DFT results

[DFT (r2SCAN)] MgO (space group Fm-3m), (311) surface, 16.4 Å slab, with a stepped cut in a cell of 5.14 × 5.93 Å at 107°, for the O atom 0.45 Å below the outermost atom (remark: may depend on the slab's thickness): Bader charge = -1.64 e, shortest oxygen-magnesium distance = 1.868 Å
[DFT (r2SCAN)] TiC (space group Fm-3m), (311) surface, 15.7 Å slab, cut between atomic planes 0.65 Å apart, with C outermost on one side and Ti on the other, reconstructed in a cell of 5.30 × 6.12 Å at 107°, on the side cut with C outermost, for the outermost C atom (remark: may depend on the slab's thickness; r2SCAN probably overstates the clean faces' magnetism): Bader charge = -0.62 e, closest C–C separation = 1.335 Å, atomic magnetic moment = 0.00 μ_B
[DFT (r2SCAN)] nickel monosilicide (100) (space group Pnma), MnP-type structure, axes b < a < c, 15.3 Å slab, cut between atomic planes 0.87 Å apart, with Ni outermost on one side and Si on the other, reconstructed in a cell of 5.56 × 6.69 Å, on the side cut with Ni outermost, for the Ni atom 0.50 Å below the outermost atom (remark: r2SCAN probably overstates the clean faces' magnetism): Bader charge = -0.35 e, shortest nickel-silicon distance = 2.204 Å
[DFT (r2SCAN)] elemental silicon (311) (space group Fd-3m), 18.0 Å slab, with a stepped cut in a cell of 7.69 × 13.33 Å at 73°, on one of the slab's two faces, for the Si atom 0.74 Å below the outermost atom: Bader charge = -0.38 e, closest Si–Si separation = 2.27 Å
[DFT (r2SCAN)] titanium(III) nitride (111) (space group Fm-3m), 17.1 Å slab, with a stepped cut in a cell of 5.98 × 5.98 Å at 60°, on one of the slab's two faces, for the Ti atom 2.16 Å below the outermost atom (remark: r2SCAN probably overstates the clean faces' magnetism): Bader charge = 1.62 e, shortest titanium-nitrogen distance = 2.077 Å